Simulation summary

Ag₂SiTe₄Zn (I4̄), excess electron self-trapped as a small polaron | r2SCAN+rVV10 (remark: no self-trapped carrier was found) | self-trapping energy E_ST 0.00 eV
PdSe2 (P21/c), self-trapped hole | r2SCAN+rVV10 (remark: no self-trapped carrier was found) | self-trapping energy E_ST 0.00 eV
In₃S₆Y (P2₁/m), hole self-trapping | DFT (r2SCAN) | self-trapping energy E_ST 0.15 eV | energy level above the valence band maximum 0.69 eV | lattice distortion energy 0.54 eV
Mg2Si2As3P (C2), self-trapped hole | DFT (r2SCAN) (remark: no self-trapped carrier was found) | self-trapping energy E_ST 0.00 eV